Calculated properties

r2SCAN+rVV10 predicts that tetragonal TiRh (+2% biaxial strain in the (001) plane, other dimensions held) has a calculated bandgap energy of 0.00 eV. Experimentally, unstrained TiRh (phase not stated) has a band gap of 0 eV (a metal, no gap).